Computed values

Compound & Space group & Theory & Remark & Result \\
\hline
PdZrTe$_{2}$ & #156 & r2SCAN+rVV10 & - & electrons per atom (filled shells, Te 5p) 4.4; band centre from the valence band top (filled shells, Te 5p) -3.33 eV \\
CsAcSnSe$_{3}$ & #11 & r2SCAN+rVV10 & - & calculated least direct gap 1.30 eV; calculated band gap with spin-orbit coupling 1.18 eV \\
La$_{6}$Ir$_{2}$In & #12 & r²SCAN & - & absorption of a small sphere in water (400 to 700 nm) 17 μm²/μm³; absorption of a small sphere in water (700 to 1350 nm) 4.8 μm²/μm³ \\
CsKPbBr4 & I4mm & HSE & - & calculated least direct gap 2.87 eV; calculated band gap with spin-orbit coupling 1.98 eV; calculated least direct gap with spin-orbit coupling 1.98 eV \\
Y$_{10}$Ge$_{3}$As$_{3}$ & #189 & r²SCAN & metallic, and in good metals electrons carry most of the heat & bulk over shear modulus 1.49; longitudinal sound speed 5.09 km/s; transverse sound speed 3.03 km/s; mean sound speed 3.36 km/s; Debye temperature 344 K; minimum lattice thermal conductivity 0.73 W/(m K) \\
CsPbTbCl6 & P312 & r2SCAN+rVV10 & - & distance to the next valence band 0.77 eV \\
CsLiPuBr5 & C2/c & r2SCAN+U & - & energy above hull 40 meV/atom; density 4.16 g/cm³ \\
Pd$_{2}$Bi$_{5}$ & #15 & r2SCAN+rVV10 & - & mean Bader charge (Pd) -0.53 e; mean Bader charge (Bi) 0.21 e \\